{"compound": "hexagonal ordered Hf₀.₅Zr₀.₅", "space_group": "#187", "system": "(112̄1) surface plane", "method": "DFT (r2SCAN)", "surface energy [J/m2]": 1.97}